We ran r²SCAN+rVV10 shifted to the HSE06 gap on CsLuMnS<sub>3</sub> (Cmcm) and found that its onset of direct absorption at 1 per μm is 3.41 eV, its calculated onset above band gap is 0.15 eV, its onset of direct absorption at 10 per μm is 3.55 eV, its direct absorption at 589 nm is 0.00 per μm and its efficiency of an ideal solar cell 0.5 μm thick by direct absorption is 1.7 %.